Calculated properties

DD-PBE0 on HSE06 geometries run on 4H-silicon carbide, substitutional aluminum on the silicon site, 4H polytype, charge 0, spin 1/2, on the hexagonal site of Si, about C1 symmetry, nucleus: Si with 4 C at 1.85 to 1.90 Å, 1.85 Å from the atom with the most spin, mean of 2 alike (remark: the cell is far too small for this state; sensitive to the k-mesh) finished: ∫(ρ↑ − ρ↓) dV over the atom's Voronoi cell = 0.001 electrons
PBEsol ΔSCF on r2SCAN+rVV10 geometries run on Si(100)-2×1 surface saturated with H–Si–Si–OH dimers, all oriented the same way within a row, C atom (in C12H33HfN4; bonded to 3 H and C; C-C 1.53 Å; one of 3 alike) of reacted Hf(NEtMe)4 (turned into C12H33HfN4 (with H from the slab, on O)), coverage = 0.42/nm2 (remark: not checked against measurements; other products may be lower) finished: C 1s core-level shift (CLS) relative to the C atom with 3 H and one C as nearest neighbors in the free Hf(NEtMe)4 molecule = -0.46 eV
rev-vdW-DF2 run on Cl-doped Rh(110) (one substitutional dopant, site 1.2 Å below the surface), off-site relaxation of Cl (remark: this method missed its lab check on pure metals) finished: substitution energy of Cl for Rh (Cl referenced to gas-phase HCl minus ½ H2, Rh to solid Rh) = -0.16 eV, segregation energy relative to the equivalent site 5.2 Å below the surface (negative if this site is favored) = -3.46 eV
r2SCAN+rVV10 run on silver atom replacing indium in a free-standing InSe monolayer finished: charge state with the lowest formation energy at midgap EF = 0.00 e